Calculated properties

PBEsol gives Bi4 O9 Sm2 (P2_12_12, orthorhombic) a f-electron excitation energy to the unoccupied bands in the Hubbard-I approximation of 6.3 eV.
PBEsol predicts that LaEuPd6 (P4/mmm) has a f-electron excitation energy to the unoccupied bands in the Hubbard-I approximation of 6.0 eV.
PBEsol gives EuAlSiH (P3m1) a f-electron excitation energy to the unoccupied bands in the Hubbard-I approximation of 1.2 eV.
PBEsol predicts that Cl1 H1 Yb1 (P4/nmm, tetragonal) has a f-electron excitation energy to the unoccupied bands in the Hubbard-I approximation of 1.8 eV.